According to PBEsol, Sc2TiN3 (I4/mmm) (remark: without LO-TO splitting) has a highest-frequency Γ mode without LO–TO splitting of 623 cm-1.

At the PET-OMat-S (machine-learned potential) level, Ru2PtAl3 (Cmmm) (remark: without LO-TO splitting) shows a highest-frequency Γ mode without LO–TO splitting of 340 cm-1.